Simulation summary

| Compound | Symmetry | Case | Functional | Result |
|---|---|---|---|---|
| D023 hafnium trialuminide(101) surface | I4/mmm, No. 139 | terminated by half a plane of Al over Al, Al and Hf | r²SCAN | outer atoms move out from slab middle (Al) 0.02 Å |
| Ti4CrC5(0001) surface | R-3m, No. 166 | terminated by half a plane of Cr over C | r²SCAN | outer atoms move out from slab middle (Cr) -0.30 Å |
| L21 Co2CrAl(110) surface | - | terminated by Co2CrAl over Co2CrAl | r²SCAN | outer atoms move out from slab middle (Co) 0.02 Å; outer atoms move out from slab middle (Cr) -0.04 Å; outer atoms move out from slab middle (Al) -0.04 Å |
| BaYAuTeSe2(130) surface | Cmcm, No. 63 | terminated by Au over Ba | r²SCAN+rVV10 | outer atoms move out from slab middle (Au) -0.47 Å |
| barium metal (Ba) | Im-3m, No. 229 | (100) face, terminated by Ba over Ba | r²SCAN | outer atoms move out from slab middle (Ba) 0.01 Å |
| BiCuMgS3(10-1) surface | P2_1/m, No. 11 | terminated by Bi over S | r²SCAN | outer atoms move out from slab middle (Bi) -0.36 Å |
| CeTeCl(100) surface | Pnma, No. 62 | terminated by Te over Cl | r²SCAN+rVV10 | outer atoms move out from slab middle (Te) -0.07 Å |
| Ti3AlN(010) surface | Cmcm, No. 63 | terminated by half a plane of Al over 2 Ti | r²SCAN | outer atoms move out from slab middle (Al) 0.05 Å |